First-principles data

| crystal | case | method | remark | result |
|---|---|---|---|---|
| amorphous In-Ga-O with In:Ga = 1:1 | O atom (bonded to 2 In and 1 Ga; 3.12 Å from the defect) at interstitial H (charge -1; as H on metal; nearest metals Ga at 1.7 Å, In at 2.0 Å, Ga at 3.3 Å, In at 3.3 Å and In at 3.4 Å) | HSE06 on r2SCAN geometries | such values missed their lab check; a learned potential made the glass; usually not the lowest form at this charge | NQCC C_Q for ¹⁷O -5.43 MHz |
| amorphous InGaZnO_x (In/Ga/Zn molar ratio 1/4/1) | O atom (bonded to 3 Ga at 1.85 to 1.89 Å), defect-free, quenched sample 1 | LAK on r2SCAN geometries | such values missed their lab check; a learned potential made the glass | NQCC C_Q for ¹⁷O 4.65 MHz |
| a-InGaZnO4 (low density, 5.53 g/cc) | O atom (bonded to 2 Ga and 1 Zn; 2.92 Å from the defect) at interstitial H (charge -1; as a hydroxyl; nearest metals Zn at 2.6 Å, In at 2.8 Å, Ga at 2.9 Å, Ga at 2.9 Å and In at 3.1 Å) | HSE06 on r2SCAN geometries | such values missed their lab check; a learned potential made the glass; it may ionize in a larger cell; metals trap two of the electrons, and in HSE06 such forms are almost never as stable as charge +1 | NQCC C_Q for ¹⁷O -5.42 MHz |
| amorphous In-Ga-Zn oxide (In:Ga:Zn = 5:1:6) | O atom (bonded to 1 In and 3 Zn; 3.89 Å from the defect) at interstitial H (charge +1; as a hydroxyl; nearest metals Zn at 2.3 Å, In at 2.4 Å, In at 2.5 Å, Zn at 2.6 Å and In at 3.0 Å) | DFT (r2SCAN) | such values missed their lab check; a learned potential made the glass | NQCC C_Q for ¹⁷O 2.11 MHz; η_Q 0.38 |
| non-crystalline Ga2O3 | O atom (bonded to 3 Ga at 1.84 to 1.92 Å) (the 2nd highest in coupling of 3 such), defect-free, quenched sample 4 | HSE06 on r2SCAN geometries | such values missed their lab check; a learned potential made the glass | NQCC C_Q for ¹⁷O 4.17 MHz |
| amorphous In-Ga-Zn oxide (In:Ga:Zn = 1:3:2) | O atom (bonded to 1 In and 2 Ga; 3.38 Å from the defect) at an O vacancy (charge +2; the missing O was bonded to 2 In, 1 Ga and 1 Zn; nearest metals Ga at 2.1 Å, In at 2.3 Å, Zn at 2.5 Å, In at 2.7 Å and Ga at 3.6 Å) | HSE06 on r2SCAN geometries | such values missed their lab check; a learned potential made the glass; includes a lasting rearrangement of the glass | NQCC C_Q for ¹⁷O 4.42 MHz |
| amorphous InGaZnO_x (In/Ga/Zn molar ratio 3/1/1) | O atom (bonded to 3 In and 1 Ga; 2.97 Å from the defect) at an O vacancy holding one H (charge +1; as H on metal; the missing O was bonded to 2 In and 1 Ga; nearest metals Ga at 1.6 Å, In at 2.2 Å, In at 2.6 Å, In at 3.2 Å and In at 3.6 Å) | HSE06 on r2SCAN geometries | such values missed their lab check; a learned potential made the glass | NQCC C_Q for ¹⁷O -1.85 MHz |
| amorphous In-Ga-Zn oxide (In:Ga:Zn = 4:2:3) | O atom (bonded to 2 In, 1 Ga and 2 Zn at 1.96 to 2.50 Å), defect-free, quenched sample 6 | r2SCAN with semicore states | such values missed their lab check; a learned potential made the glass | NQCC C_Q for ¹⁷O -2.36 MHz |
| amorphous In-Ga-Zn oxide (In:Ga:Zn = 4:1:1) | O atom (bonded to 2 In and 1 Zn; to 3 In and 1 Zn without the defect; 3.34 Å from the defect) at an O vacancy (charge 0; the missing O was bonded to 3 In and 1 Zn; nearest metals In at 1.9 Å, In at 2.0 Å, In at 2.4 Å, Zn at 2.7 Å and Ga at 3.6 Å) | LAK on r2SCAN geometries | such values missed their lab check; a learned potential made the glass; it may ionize in a larger cell | NQCC C_Q for ¹⁷O 5.45 MHz |
| amorphous In-Ga-Zn oxide (In:Ga:Zn = 2:1:2) | O atom (neighbours Zn at 1.91 Å (which has 4 O), Zn at 1.99 Å (3 O), In at 2.10 Å (6 O), Zn at 2.13 Å (5 O); 2.97 Å from the defect) at interstitial H (charge -1; as H on metal; nearest metals Zn at 1.6 Å, Zn at 1.7 Å, Ga at 2.8 Å, Zn at 3.3 Å and Ga at 3.3 Å) | DFT (r2SCAN) | such values missed their lab check; a learned potential made the glass; usually not the lowest form at this charge | NQCC C_Q for ¹⁷O -2.40 MHz; η_Q 0.60 |
| amorphous In-Ga-O with In:Ga = 1:2 | O atom (neighbours Ga at 1.87 Å (which has 3 O), Ga at 1.95 Å (5 O), In at 2.12 Å (5 O); 2.69 Å from the defect) at interstitial H (charge -1; as H on metal; nearest metals Ga at 1.5 Å, In at 3.0 Å, In at 3.0 Å, Ga at 3.1 Å and Ga at 3.2 Å) | DFT (r2SCAN) | such values missed their lab check; a learned potential made the glass; usually not the lowest form at this charge | NQCC C_Q for ¹⁷O -3.49 MHz; η_Q 0.78 |
| amorphous In-Ga-Zn oxide (In:Ga:Zn = 3:1:2) | O atom (bonded to 2 Ga and 1 Zn; to 1 In and 2 Ga without the defect; 2.98 Å from the defect) at an O vacancy holding one H (charge -1; as H on metal; the missing O was bonded to 1 In, 1 Ga and 2 Zn; nearest metals Zn at 1.9 Å, Ga at 1.9 Å, Zn at 2.4 Å, In at 3.2 Å and Ga at 3.4 Å) | HSE06 on r2SCAN geometries | such values missed their lab check; a learned potential made the glass; it may ionize in a larger cell; metals trap two of the electrons, and in HSE06 such forms are almost never as stable as charge +1 | NQCC C_Q for ¹⁷O 5.41 MHz |
| non-crystalline In2O3 | O atom (bonded to 4 In at 2.13 to 2.30 Å), defect-free, quenched sample 4 | r2SCAN with semicore states | such values missed their lab check; a learned potential made the glass | NQCC C_Q for ¹⁷O -1.71 MHz |
| amorphous InGaZnO_x (In/Ga/Zn molar ratio 5/1/3) | O atom (bonded to 3 In and 1 Zn at 2.12 to 2.23 Å), defect-free, quenched sample 2 | HSE06 on r2SCAN geometries | such values missed their lab check; a learned potential made the glass | NQCC C_Q for ¹⁷O 3.06 MHz |
| amorphous Ga-Zn-O with Ga:Zn = 1:5 | O atom (bonded to 1 Ga and 3 Zn; 2.68 Å from the defect) at an O vacancy holding two H (charge 0; as two H on metals; the missing O was bonded to 2 Ga and 1 Zn; nearest metals Ga at 1.7 Å, Zn at 1.9 Å, Ga at 2.9 Å, Zn at 3.4 Å and Zn at 3.6 Å) | LAK on r2SCAN geometries | such values missed their lab check; a learned potential made the glass; includes a lasting rearrangement of the glass | NQCC C_Q for ¹⁷O 3.98 MHz |
| amorphous InGaZnO_x (In/Ga/Zn molar ratio 2/1/1) | O atom (bonded to 1 In, 1 Ga and 1 Zn; to 2 Ga and 1 Zn without the defect; 1.77 Å from the defect) at an O vacancy (charge +2; the missing O was bonded to 2 In and 2 Ga; nearest metals In at 2.2 Å, In at 2.5 Å, Ga at 2.5 Å, Ga at 2.6 Å and In at 3.0 Å) | HSE06 on r2SCAN geometries | such values missed their lab check; a learned potential made the glass; includes a lasting rearrangement of the glass | NQCC C_Q for ¹⁷O -4.86 MHz |
| amorphous InGaZnO_x (In/Ga/Zn molar ratio 2/1/3) | O atom (bonded to 1 In, 1 Ga and 1 Zn; 3.60 Å from the defect) at an O vacancy (charge +2; the missing O was bonded to 2 In, 1 Ga and 1 Zn; nearest metals In at 2.4 Å, In at 2.5 Å, Zn at 2.6 Å, Ga at 2.8 Å and Zn at 2.9 Å) | HSE06 on r2SCAN geometries | such values missed their lab check; a learned potential made the glass | NQCC C_Q for ¹⁷O 4.47 MHz |
| amorphous InGaZnO_x (In/Ga/Zn molar ratio 1/1/2) | O atom (bonded to 1 Ga and 3 Zn; 3.35 Å from the defect) at an O vacancy holding one H (charge +1; as H on metal; the missing O was bonded to 1 In and 2 Zn; nearest metals Zn at 1.8 Å, In at 2.0 Å, Zn at 2.8 Å, Zn at 2.9 Å and Zn at 3.0 Å) | HSE06 on r2SCAN geometries | such values missed their lab check; a learned potential made the glass | NQCC C_Q for ¹⁷O 3.19 MHz |
| amorphous InGaZnO_x (In/Ga/Zn molar ratio 1/2/1) | O atom (bonded to 3 Ga; 3.35 Å from the defect) at interstitial H (charge -1; as a hydroxyl; nearest metals Zn at 2.3 Å, Ga at 2.4 Å, Zn at 2.9 Å, In at 2.9 Å and Ga at 3.0 Å) | LAK on r2SCAN geometries | such values missed their lab check; a learned potential made the glass; metals trap two of the electrons, and in HSE06 such forms are almost never as stable as charge +1; includes a lasting rearrangement of the glass | NQCC C_Q for ¹⁷O 4.75 MHz |
| amorphous In-Zn-O with In:Zn = 1:1 | O atom (bonded to 2 In and 2 Zn; 2.79 Å from the defect) at interstitial H (charge -1; as H on metal; nearest metals Zn at 1.6 Å, Zn at 1.8 Å, In at 2.6 Å, In at 2.8 Å and Zn at 3.2 Å) | DFT (r2SCAN) | such values missed their lab check; a learned potential made the glass; usually not the lowest form at this charge; includes a lasting rearrangement of the glass | NQCC C_Q for ¹⁷O 2.77 MHz; η_Q 0.39 |
| amorphous In-Ga-Zn oxide (In:Ga:Zn = 2:2:1) | O atom (bonded to 2 In and 1 Ga; 3.64 Å from the defect) at interstitial H (charge -1; as a hydroxyl; nearest metals In at 2.6 Å, In at 2.8 Å, In at 2.9 Å, Ga at 3.0 Å and In at 3.1 Å) | HSE06 on r2SCAN geometries | such values missed their lab check; a learned potential made the glass; the structure isn't a minimum in HSE06; metals trap two of the electrons, and in HSE06 such forms are almost never as stable as charge +1; includes a lasting rearrangement of the glass | NQCC C_Q for ¹⁷O 5.12 MHz |
| amorphous InGaZnO_x (In/Ga/Zn molar ratio 1/3/6) | O atom (bonded to 1 Ga and 2 Zn; 3.47 Å from the defect) at interstitial H (charge -1; as H on metal; nearest metals Ga at 1.6 Å, In at 2.4 Å, Zn at 2.9 Å, Ga at 2.9 Å and Ga at 3.0 Å) | HSE06 on r2SCAN geometries | such values missed their lab check; a learned potential made the glass; usually not the lowest form at this charge | NQCC C_Q for ¹⁷O 4.98 MHz |
| amorphous In-Ga-Zn oxide (In:Ga:Zn = 10:1:1) | O atom (bonded to 2 In and 1 Ga; 3.65 Å from the defect) at an O vacancy (charge +2; the missing O was bonded to 3 In; nearest metals In at 1.7 Å, In at 2.3 Å, In at 2.4 Å, In at 3.1 Å and In at 3.3 Å) | LAK on r2SCAN geometries | such values missed their lab check; a learned potential made the glass; includes a lasting rearrangement of the glass; the sign means little, as η is near 1 | NQCC C_Q for ¹⁷O 4.44 MHz |
| amorphous In-Ga-Zn oxide (In:Ga:Zn = 2:3:1) | O atom (bonded to 1 In and 2 Ga; 3.73 Å from the defect) at interstitial H (charge -1; as H on metal; nearest metals In at 1.8 Å, Ga at 1.8 Å, Zn at 2.8 Å, Ga at 3.0 Å and In at 3.1 Å) | DFT (r2SCAN) | such values missed their lab check; a learned potential made the glass; usually not the lowest form at this charge | NQCC C_Q for ¹⁷O 5.27 MHz; η_Q 0.31 |